CoFeCaC2 in I-4m2, (100) slab, 6.8 Å thin film by r2SCAN+rVV10 -> electron affinity 4.29 eV
NbZr3C2N2 in R-3m, v_Zr^0 (next to 3 C and 3 N), 32-atom cell, chemical potentials of the pure elements by PET-OMat-S (machine-learned potential) -> formation energy 4.56 eV
cotunnite HfO2 in Pnma, W_Hf, 1 in every 8 substituted by HSE06 -> theoretical gap between filled and empty levels 2.182 eV, net spin moment of the cell 2 μB, largest spin moment on one atom 1.054 μB
double perovskite OsFeCa2O6, (010) slab, 5.5 Å thin film by PBEsol (remark: doubtful) -> surface energy 1.21 J/m²